In4Pt2SrBa in P-1, triclinic / PBEsol / mean distance from Sr to its 13 nearest neighbours 3.460 Å